First-principles data

According to HSE06 on r²SCAN geometries, an O atom (neighbours Ga at 1.89 Å (which has 4 O), Zn at 1.89 Å (2 O), Zn at 1.97 Å (4 O); 3.33 Å from the defect) at an O vacancy (charge +1; the missing O was bonded to 2 In and 1 Zn; nearest metals Zn at 1.9 Å, In at 2.3 Å, In at 2.5 Å, Ga at 3.1 Å and Ga at 3.8 Å) in amorphous InGaZnO4 of low density (5.24 g/cm³) (remark: not checked against measurements; a learned potential made the glass; this form is never the stable one in HSE06) has a contact hyperfine parameter for O-17 of -52.8 MHz, a principal ¹⁷O hyperfine coupling constant of smallest magnitude of -44.2 MHz, a ¹⁷O hyperfine coupling A_yy (intermediate-magnitude principal value) of -45.1 MHz and a largest-magnitude principal value of the ¹⁷O hyperfine tensor of -69.0 MHz.